DFT results

r2SCAN meta-GGA gives an N vacancy with added 2 F near the interface of Si2N2O on Si(001) (0.2 Å into the Si from interface 1) (remark: one site in one model; not checked against measurements) a binding energy (positive if bound) relative to 2 separate atoms of interstitial F 3.3 Å into the amorphous Si2N2O (Fermi level at mid-gap of Si) of 4.18 eV and a binding energy (positive if bound) relative to 2 separate atoms of interstitial F 3.3 Å into the amorphous Si2N2O (Fermi level at the CBM of Si) of 2.81 eV.